At the DFT (PBEsol) level, Al₂CdSe₃Te (space group P1, #1) shows an atomic volume of 27 A^3/atom.